DFT results

Formula	Symmetry	System	Theory	Remark	Result
Ta2AlC	P63/mmc	Cl trapped at a vacancy of C, Cl next to 6 Ta and 6 C	r2SCAN+rVV10 on rescaled r2SCAN geometries	not checked against measurements; a site further from the vacancy may bind it more	interstitial Cl–vacancy binding energy without zero-point correction (positive = attractive) -1.10 eV; trapping energy of interstitial chlorine at the vacancy (positive if trapping is favourable, including r2SCAN zero-point energy) -1.10 eV
wurtzite AlN	P63mc	Au on Al's site, net spin 2 μB at charge +2 and 3 μB at charge +1	HISS	a lower electronic state was found; one vibration describes it poorly; such values missed their lab check	Huang-Rhys parameter for charge state +2, from the relaxed geometry of charge state +1 19; effective phonon frequency ħΩ for charge state +2 in the +2/+1 configuration coordinate diagram 36 meV; Huang-Rhys parameter for charge state +1, from the relaxed geometry of charge state +2 39; effective phonon frequency ħΩ for charge state +1 in the +2/+1 configuration coordinate diagram 53 meV; PL FWHM (0 K, electron capture, initial charge +2) 0.48 eV
Ir1 O2	P42/mnm, no. 136	scandium impurity atoms dissolved, element-rich limits at μ_i = μ_i(pure element) or where a vacancy formation energy reaches zero, other compounds neglected	RPBE on r2SCAN geometries	the same calculation in r2SCAN missed its lab check	Ir-rich equilibrium activation enthalpy of diffusion via V_Ir, with its most stable site as the zero of energy 6.20 eV; Q (V_Ir mechanism, equilibrium, O-rich, from the most stable site) 4.38 eV
F2 Sr1	Fm-3m, no. 225	C1 fluorite lattice, fully relaxed shear along [11-2] on the (111) plane	RPBE	not checked against measurements; in r2SCAN an instability sets in before the peak	engineering shear strain γ_m corresponding to the stress maximum 23.2 %
alpha-quartz SiO2	P3221	Ga on Si's site next to Zr on Si's site, charge 0, spin 1/2, about C1 symmetry, nucleus: Si with 4 O at 1.60 to 1.62 Å, 4.18 Å from the atom with the most spin	DD-PBE0 on HSE06 geometries	HSE06, which gave the structure, may spread the hole too far; the isotropic part lacks core polarization	Si-29 contact hyperfine constant -0.43 MHz; silicon-29 dipolar hyperfine coupling constant (A∥ − A_iso)/2 -0.24 MHz
nitrogen dangling bond with three Ga neighbours plus an added F atom, near the interface of SiO2 grown on the polar faces of GaN	-	1.0 Å into the GaN from its (000-1) nitrogen-face interface with SiO2 (interface 2)	HSE	one site in one model; shallow levels aren't counted; a lower structure may be missing; the passivant doesn't stay bonded at the defect; the defect moves or rebonds away from this site	equilibrium charge state with E_F = E_VBM of GaN 0.00 e; stable charge q at the GaN conduction-band edge Fermi level position -2 e
an extra S atom in amorphous TiN	-	mean over cells, no tunneling	PBEsol + harmonic transition-state theory on rescaled r2SCAN geometries and vibrations	not checked against measurements; a site's energy may be too low, if the glass itself settled; a most stable site has a host atom moved to another place, and a lower one may have been missed; an unconverged hop may be higher; one hop may have a higher saddle; mostly host atoms move at a saddle, so the prefactor is poor; for H in metallic glasses such barriers are mostly above the measured ones; a learned potential made the glass; may be off by several orders of magnitude	lg(D/(m²·s⁻¹)) at 25 °C -89.1; lg(D/(m²·s⁻¹)) at 100 °C -72.6; lg(D/(m²·s⁻¹)) at 400 °C -43.4
clean m-HfO2(001)	-	surface Hf atom (bonded to 6 O, and to Cl of the adsorbate; 1.1 Å below the adsorbate-free surface's top heavy atom; one of 2 alike) beside intact adsorbed Si2Cl6, coverage 0.95 × 10¹⁴ cm⁻²	r2SCAN+rVV10	the surface is metastable, as it has a lower form; at best metastable, as a reacted form is lower	shortest Hf-O bond distance 1.95 Å; maximum Hf–O bond length 2.54 Å; Hf–Cl bond length to the adsorbate 2.98 Å
clean Rh(111) surface	-	band of the bend of NH bonded to N and two Rh (the lower in wavenumber of 2 such; one mode per cell) at the reacting site after the step N2H4 → NHNH2* + H* (N2H4 dissociates at a bond to H), 1.0 nm² per periodic cell	rev-vdW-DF2	not checked against measurements; the product may have lower forms	per-cell infrared absorption intensity for light polarized normal to the surface 0.0 km/mol
polar orthorhombic (Pca21) Hf0.5Zr0.5O2 with Al on 3.12% of the cation sites and P on 3.12% of the cation sites	-	stress-free, one quasi-random Hf15Zr15AlPO64 cell	HSE	not checked against measurements	calculated energy band gap (counting any defect levels) 5.6 eV
diamond-cubic Ge	Fd-3m	Ag on Ge's site, in its lowest form at each charge	DD-r2SCAN	the spin is unsure	algebraically smallest eigenvalue of P_ij, the elastic dipole tensor, in the -1 charge state with E_F at the valence-band edge (positive if the crystal expands) -5.1 eV; elastic dipole tensor, middle principal component, q = -1, E_F at VBM, positive if the defect expands the lattice 6.3 eV; largest elastic dipole eigenvalue at charge -1, Fermi energy at the valence-band maximum (positive if the lattice expands) 6.3 eV
Al monomer on Hf(0001)	-	-	RPBE	the same calculation in r2SCAN+rVV10 missed its lab check on metal adatoms; the slab's magnetism may be an artefact	energy change on adsorbing an isolated atom on the surface (negative if bound) -3.194 eV
zinc and zirconium co-doped AlN, hexagonal BN-like polymorph with planarity enforced, 8.33% and 8.33% of cation sites respectively	-	film constrained in plane to the (0001) net of the wurtzite phase, equibiaxial strain -1%, alloy modeled by one Al40Zn4Zr4N48 SQS	r²SCAN	not checked against measurements	energy relative to the wz film 430.3 meV per formula unit
Ga on Cu's site in amorphous Cu50Zr50	-	mean over sites	r²SCAN	not checked against measurements; a learned potential made the glass; only 1 site gave a value; sites were chosen for an easy hop of the host's atom	solute–vacancy binding energy for an adjacent Cu vacancy (positive = attraction) 0.00 eV
Pca2₁ Hf0.5Zr0.5O2 with Mg on 6.25% and Ta on 12.5% of the cation sites	-	no applied stress, one quasirandom Hf13Zr13Ta4Mg2O64 supercell, lowest-energy route found for polarity inversion of 32 f.u., path unconstrained	r2SCAN+rVV10	not checked against measurements	polarization reversal barrier 46.0 meV per formula unit
amorphous Ga-Zn oxide (Ga:Zn = 5:1)	-	Ga atom (bonded to 5 O; 3.36 Å from the defect) at an O vacancy (charge +2; the missing O was bonded to 3 Ga; nearest metals Ga at 1.7 Å, Ga at 2.4 Å, Ga at 2.7 Å, Ga at 2.9 Å and Ga at 3.2 Å)	HSE06 on r2SCAN geometries	such values missed their lab check; a learned potential made the glass	C_Q(⁷¹Ga) 22.2 MHz
V_O + 2 H near the m-HfO2(001)/a-SiO2 interface	-	at a depth of 0.2 Å in monoclinic HfO2 from interface 1	HSE	one site in one model; a metastable level; includes a wider rearrangement of the stack; this method missed its lab check	trap energy above the monoclinic HfO2 valence band, +1/0 transition 2.57 eV
reaction Ti(CH3CH(CH3)O)4* → Ti(CH3CH(CH3)O)3* + CH3CH(CH3)O* on Si-terminated C54-TiSi2(111) precovered with 8.8 Si per nm²	-	slab cell with a surface area of 1.82 nm²	r2SCAN+rVV10//rev-vdW-DF2	the same calculation in rev-vdW-DF2 missed its lab check on clean surfaces' barriers; the search may have missed a lower arrangement of the layer; the path may rise further; only an estimate, as no saddle converged	E_a from the adsorbed reactant 0.29 eV; transition-state energy referenced to the vapour-phase reactant -1.60 eV
cubic ZnS	-	vacancy-mediated Al diffusion on the Zn sublattice, path: the lowest for long-range travel, charge -1	r²SCAN	not checked against measurements	migration barrier 1.50 eV; pressure derivative of the migration barrier, dE_m/dP -4.5 Å3; strain derivative of the migration barrier for biaxial strain in the (001) plane (tensile positive), minimum over orientations -26 meV/%; rate of change of the diffusion barrier with equibiaxial tensile strain in the (001) plane, highest value over orientations 105 meV/%; minimum strain derivative of the migration barrier over orientations, uniaxial stress along [110] (tensile strain positive) -14 meV/%; upper limit over orientations of the slope of hopping barrier versus tensile strain, uniaxial loading along [110] 64 meV/%
Al2O3 on As-terminated GaAs(001)	-	As atom (bonded to 1 As at 2.51 Å and 2 Ga at 2.52 to 2.56 Å; 0.0 Å from the defect's centre; 0.8 Å into the GaAs from the interface) at an As dangling bond (backed by two Ga) (charge +1; 0.8 Å into the GaAs from the interface) in a stack	PBEsol ΔSCF on HSE06 geometries	atoms' shifts narrowly missed their lab check; one small model of the interface	shift in the arsenic 3d core-electron binding energy from its mean inside the pristine GaAs 0.42 eV; initial-state (IS) core-level shift ΔE_IS of As 3d, with the mean binding energy inside the defect-free GaAs taken as zero 0.48 eV; screening contribution to the As 3d core-level shift, referenced to the average inside the GaAs without the defect -0.06 eV
water-induced rupture of the Ge–Ge bond in the model germanium cluster GeH(OH)2-GeH3 with the aid of H3PO4 in aqueous medium	-	extra explicit H2O: 3, etchant: 1 mol/L, pathway: direct, no adduct	LC-ωPBE-D3(BJ)/SMD//B3LYP-D4	this method missed its lab check	Gibbs energy change ΔG for forming the prereaction complex from the separated reactants at 25 °C 11.2 kJ mol⁻¹; Gibbs free energy of TS1 (Ge–O formation, Ge–Ge cleavage and H transfer) relative to the separated reactants at 25 °C 164.4 kJ mol⁻¹; intermediate free energy referenced to the free reactants (bond broken, entering group bonded to the centre, 25 °C) 157.4 kJ mol⁻¹; G_rel of the 2nd TS (2 H transfers, T = 25 °C, zero at isolated reactants) 154.0 kJ mol⁻¹; Gibbs free energy change from the separated reactants to the product complex at 25 °C 11.9 kJ mol⁻¹
single adsorbed manganese atom on (111)-oriented gold strained 3% in biaxial tension	-	-	transition-state theory on r2SCAN+rVV10	not checked against measurements	rate constant k_hop(25 °C) per path, easiest direction 1.3e+11 s⁻¹
reaction of Al(NH2)2(NH3)(NHAl(NH2)2(NH3)) with HCl in water to yield AlCl(NH2)2(NH3) and Al(NH2)3(NH3)	-	undissociated species, c = 1 mol/L, pure H2O as implicit solvent only	ωB97M-V/C-PCM//B3LYP-D4	checked against only a few measurements	ΔG_rxn at 25 °C -100.0 kJ mol⁻¹
cubic In2O3	-	F–Zr defect pair (F_i–Zr_In), charge +1, spin 1/2, on the In site with 6 O at a mean 2.19 Å, about C1 symmetry, nucleus: O with 4 In at 2.13 to 2.23 Å, 2.62 Å from the atom with the most spin	PBEsol on HSE06 geometries	a lower, rearranged state exists	isotropic hyperfine parameter a for ¹⁷O -8.68 MHz; axial component of the ¹⁷O hyperfine tensor, (A∥ − A_iso)/2 -21.5 MHz; e²qQ/h for ¹⁷O -0.63 MHz; Voronoi atomic spin population ρ 0.135 electrons